r²SCAN+D3(BJ) predicts that CsCl-type AlRh has a mean density of states in a window of roughly ±0.2 eV centred on EF of 0.250 states/eV per atom and a mean magnitude of the group velocity on the Fermi surface of 6.052 10⁵ m/s. HSE12s+SOC predicts that NiNbTa (Fmmm) has a mean density of states in a window of roughly ±0.2 eV centred on EF of 0.865 states/eV per atom. DFT (PBEsol) predicts that La3ScO (Pm-3m) has a mean density of states in a window of roughly ±0.2 eV centred on EF of 0.890 states/eV per atom, a Voigt–Reuss–Hill shear modulus of 34.35 GPa, a polycrystalline Young's modulus (Hill) of 87.08 GPa, an elastic constant C11 of 103.6 GPa, an elastic constant C12 of 41.83 GPa and an elastic constant C44 of 36.90 GPa. DFT (PBEsol) predicts that LaYGaSn (Amm2) has a mean density of states in a window of roughly ±0.2 eV centred on EF of 0.837 states/eV per atom, a mean magnitude of the group velocity on the Fermi surface of 2.655 10⁵ m/s, a Voigt–Reuss–Hill shear modulus of 37.99 GPa, a polycrystalline Young's modulus (Hill) of 95.35 GPa, a direction-averaged ωp of 2.820 eV and an orientationally averaged ρλ figure of merit of 20.20 10⁻¹⁶ Ω m². DFT (r2SCAN) predicts that Au2Mn (I4/mmm) has a mean density of states in a window of roughly ±0.2 eV centred on EF of 0.320 states/eV per atom, a mean magnitude of the group velocity on the Fermi surface of 8.679 10⁵ m/s, a spin polarisation of the electronic states near the Fermi level of -13.37 % and a maximum site-projected spin moment of 4.223 μB. In experiments on it, the ordered moment is 3.04 μB (tetragonal, for Mn, 290 K). WC gives InTa3 (Pm-3n) (at 6 GPa) a mean density of states in a window of roughly ±0.2 eV centred on EF of 1.456 states/eV per atom. hybrid DFT (HSE06) predicts that Ga2Rh3Nb (P4/mmm) has a mean density of states in a window of roughly ±0.2 eV centred on EF of 0.269 states/eV per atom, a Voigt–Reuss–Hill shear modulus of 101.8 GPa, a polycrystalline Young's modulus (Hill) of 266.3 GPa, an elastic constant C11 of 360.2 GPa, an elastic constant C12 of 161.1 GPa and an elastic constant C13 of 169.1 GPa. DFT (LDA) gives WOF3 (Cmcm) a mean density of states in a window of roughly ±0.2 eV centred on EF of 0.835 states/eV per atom. DFT (LDA) predicts that Cu3Au-type Ni3Mn ([110] axis strained by +2%, remaining dimensions unchanged) has a mean density of states in a window of roughly ±0.2 eV centred on EF of 1.046 states/eV per atom, a mean magnitude of the group velocity on the Fermi surface of 2.591 10⁵ m/s, a spin polarisation of the electronic states near the Fermi level of -3.88 % and a maximum site-projected spin moment of 3.448 μB. Experimentally, unstrained Ni3Mn (Pm-3m) has an ordered moment of 3.2 μB (for Mn, ordered alloy). DFT (r2SCAN) gives L12 Ti3Au a mean density of states in a window of roughly ±0.2 eV centred on EF of 1.469 states/eV per atom and a mean magnitude of the group velocity on the Fermi surface of 1.941 10⁵ m/s. DFT (r2SCAN) gives Sc3Sb2Se (Immm) (-2.4% axial strain in the [100] direction) a mean density of states in a window of roughly ±0.2 eV centred on EF of 0.362 states/eV per atom, an E_strain of 4.262 meV atom⁻¹ and a longitudinal stress in uniaxial tension (+) or compression (−) of -2.440 GPa. rMS-RPBEl predicts that K2NiF4-type VSr2O4 (+1% (001) biaxial strain) has a mean density of states in a window of roughly ±0.2 eV centred on EF of 0.373 states/eV per atom, a spin polarisation of the electronic states near the Fermi level of 98.97 %, a maximum site-projected spin moment of 1.012 μB, an E_strain of 2.243 meV atom⁻¹ and an average in-plane normal stress (+ tensile, − compressive) of 1.998 GPa. MS2 predicts that InSc2Zn (Pmmm) has a mean density of states in a window of roughly ±0.2 eV centred on EF of 0.682 states/eV per atom and a mean magnitude of the group velocity on the Fermi surface of 3.137 10⁵ m/s. MN15-L predicts that Ba2CrO4 (I4/mmm) has a mean density of states in a window of roughly ±0.2 eV centred on EF of 0.486 states/eV per atom, a spin polarisation of the electronic states near the Fermi level of 100 % and a maximum site-projected spin moment of 2.379 μB. BLYP predicts that CuRhTi (C2/c) (+1.5% (010) biaxial strain) has a mean density of states in a window of roughly ±0.2 eV centred on EF of 0.573 states/eV per atom, an E_strain of 6.907 meV atom⁻¹ and an average in-plane normal stress (+ tensile, − compressive) of 4.006 GPa. HSEsol gives RhV8 (I4/mmm) (+1.2% axial strain in the [001] direction) a mean density of states in a window of roughly ±0.2 eV centred on EF of 0.743 states/eV per atom, an E_strain of 1.461 meV atom⁻¹ and a longitudinal stress in uniaxial tension (+) or compression (−) of 3.469 GPa. HSEsol gives WAg2Cu (I4/mmm) a mean density of states in a window of roughly ±0.2 eV centred on EF of 0.519 states/eV per atom and a mean magnitude of the group velocity on the Fermi surface of 4.271 10⁵ m/s. SCAN predicts that Al2TaHf (Cmmm) has a mean density of states in a window of roughly ±0.2 eV centred on EF of 0.514 states/eV per atom and a mean magnitude of the group velocity on the Fermi surface of 5.396 10⁵ m/s. mBEEF gives Zr2CS MAX phase (P63/mmc) (-1.5% biaxial strain in the (10-10) plane) a mean density of states in a window of roughly ±0.2 eV centred on EF of 0.204 states/eV per atom. DFT (PBEsol) predicts that AlTeS (Cmcm) (at 4.5 GPa) has a mean density of states in a window of roughly ±0.2 eV centred on EF of 0.263 states/eV per atom. DFT (r2SCAN) predicts that CaLaPd (Cmcm) has a mean density of states in a window of roughly ±0.2 eV centred on EF of 0.816 states/eV per atom. r²SCAN+SOC predicts that CaGaSi (Pmmm) has a mean density of states in a window of roughly ±0.2 eV centred on EF of 0.312 states/eV per atom. WC gives AlCuRh2 (I4/mmm) (lattice parameters set to Pt2CuAl values) a mean density of states in a window of roughly ±0.2 eV centred on EF of 1.065 states/eV per atom and a mean magnitude of the group velocity on the Fermi surface of 3.392 10⁵ m/s. DFT (PBEsol) predicts that Mo2HfSiC4 (P3m1) has a mean density of states in a window of roughly ±0.2 eV centred on EF of 0.375 states/eV per atom, a Voigt–Reuss–Hill shear modulus of 75.63 GPa, a polycrystalline Young's modulus (Hill) of 202.3 GPa, an elastic constant C11 of 354.6 GPa, an elastic constant C12 of 221.3 GPa and an elastic constant C13 of 108.0 GPa. HSE12 gives Al2Y4O (I4/mmm) (remark: doubtful: the average over energy may be far from the value at the Fermi level itself, and can even change the other way) a mean density of states in a window of roughly ±0.2 eV centred on EF of 0.182 states/eV per atom. r²SCAN+rVV10 predicts that VNi2AgS4 (P-42m) (+2.4% axial strain in the [110] direction) has a mean density of states in a window of roughly ±0.2 eV centred on EF of 0.492 states/eV per atom, a spin polarisation of the electronic states near the Fermi level of -95.43 %, a maximum site-projected spin moment of 0.745 μB, an E_strain of 0.696 meV atom⁻¹ and a longitudinal stress in uniaxial tension (+) or compression (−) of 0.655 GPa. r²SCAN+SOC predicts that Al4IrYSi2 (P4/mmm) has a mean density of states in a window of roughly ±0.2 eV centred on EF of 0.257 states/eV per atom. LAK gives CdZr (P4/nmm) a mean density of states in a window of roughly ±0.2 eV centred on EF of 0.750 states/eV per atom and a mean magnitude of the group velocity on the Fermi surface of 3.833 10⁵ m/s. mBEEF gives ordered FeSn0.5Ge0.5 (Fm-3m) (lattice parameters set to Fe2AlGe values) a mean density of states in a window of roughly ±0.2 eV centred on EF of 0.447 states/eV per atom, a mean magnitude of the group velocity on the Fermi surface of 1.831 10⁵ m/s and a maximum site-projected spin moment of 0.000 μB. DFT (PBEsol) predicts that PbGeP2 (I-42d) (lattice parameters set to CdGeP2 values) has a mean density of states in a window of roughly ±0.2 eV centred on EF of 0.378 states/eV per atom. HISS gives AlCu3S4 (I-42m) (+2.25% axial strain in the [001] direction) a mean density of states in a window of roughly ±0.2 eV centred on EF of 0.532 states/eV per atom. DFT (r2SCAN) gives CuPt4 (I4/m) (+1.6% biaxial strain in the (001) plane, other dimensions held) a mean density of states in a window of roughly ±0.2 eV centred on EF of 1.196 states/eV per atom, an E_strain of 11.48 meV atom⁻¹ and an average in-plane normal stress (+ tensile, − compressive) of 7.417 GPa.